Simulation summary

Nb4S5Se3 (No. 8), Cm order with 50% unlike pairs by HSE06+D3(BJ) (remark: doubtful: it includes the strain energy of another functional's geometry) => formation enthalpy -1.08 eV/atom
Al4Cu2Fe (No. 166) by PBEsol => formation enthalpy -0.29 eV/atom
AsAt3 (R-3) by rev-vdW-DF2 => formation enthalpy -0.31 eV/atom
Ag2Au9Co (No. 12) by WC (remark: doubtful: it includes the strain energy of another functional's geometry) => formation enthalpy 0.06 eV/atom
CrN (P-6m2) by MACE-MPA-0 (machine-learned potential) => formation enthalpy -0.45 eV/atom; vs experimental value: CrN (fcc, Fm-3m): formation enthalpy = -123.5 kJ/mol (298 K)
VMo3Au2 (P1) by PBEsol => formation enthalpy 0.10 eV/atom
Ga4BN2P3 (R3m) by r²SCAN => formation enthalpy 0.03 eV/atom
Bi2ClITe2 (No. 156) by r2SCAN-L (remark: doubtful: it includes the strain energy of another functional's geometry) => formation enthalpy -0.59 eV/atom
Hf4S4Se6Ti (No. 156) by vdW-DF3-opt1 => formation enthalpy -1.48 eV/atom
CdGeLi2S3Se (No. 8) by SCAN (remark: doubtful: it includes the strain energy of another functional's geometry) => formation enthalpy -0.97 eV/atom
Al5Co2IrNiRu (No. 38) by MACE-MPA-0 (machine-learned potential) => formation enthalpy -0.71 eV/atom
PbRh2S6 (P-31m) by r2SCAN-L (remark: doubtful: it includes the strain energy of another functional's geometry) => formation enthalpy -0.28 eV/atom
HfTa3Nb4 (Cmmm) by HSE06 (remark: doubtful: it includes the strain energy of another functional's geometry) => formation enthalpy 0.05 eV/atom
N3YZr2 (No. 139) by AM05 (remark: doubtful: it includes the strain energy of another functional's geometry) => formation enthalpy -2.04 eV/atom
Cd2GaInPt4 (No. 123) by PBEsol => formation enthalpy -0.43 eV/atom
Li2Ta2SeTe3 (P3m1) by MACE-MPA-0 (machine-learned potential) => formation enthalpy -0.60 eV/atom
BaCo4InO7 (No. 216) by PBEsol => formation enthalpy -1.29 eV/atom
MoO6Sr3 (No. 14) by r²SCAN => formation enthalpy -2.90 eV/atom
Ca2O3Zn (No. 164) by RPA@r2SCAN (remark: doubtful: it includes the strain energy of another functional's geometry) => formation enthalpy -2.66 eV/atom
CdHg2ZnTe4 (R3m) by HSE06 (remark: doubtful: it includes the strain energy of another functional's geometry) => formation enthalpy -0.17 eV/atom
LaLuO3 (No. 167) by PBEsol => formation enthalpy -3.53 eV/atom
Zn4NiCuGa2 (P4/mmm) by PBEsol => formation enthalpy -0.03 eV/atom
MnO4 (No. 10), spins ferromagnetic by RPA@r2SCAN (remark: doubtful: it includes the strain energy of another functional's geometry) => formation enthalpy -0.67 eV/atom
Hg2SeTe5Zn4 (No. 156) by HSE06 => formation enthalpy -0.50 eV/atom
Co9Hf2Nb (No. 166) by PET-OMat-S (machine-learned potential) => formation enthalpy -0.20 eV/atom
Au5Hf (No. 65) by r2SCAN+rVV10 (remark: doubtful: it includes the strain energy of another functional's geometry) => formation enthalpy -0.27 eV/atom
InLi2Pd (No. 216) by vdW-DF-cx => formation enthalpy -0.44 eV/atom
CO2 (No. 62), started as Pnma by r2SCAN+D3(BJ) => formation enthalpy -1.40 eV/atom
GaMn3Se8V (No. 160) by MACE-MPA-0 (machine-learned potential) => formation enthalpy -0.56 eV/atom
CoKO2 (No. 194) by HSE06 (remark: doubtful: it includes the strain energy of another functional's geometry) => formation enthalpy -1.37 eV/atom
MgSnTe2 (P4/nmm) by WC (remark: doubtful: it includes the strain energy of another functional's geometry) => formation enthalpy -0.54 eV/atom
Nb5W (No. 65) by PET-OMat-S (machine-learned potential) => formation enthalpy 0.00 eV/atom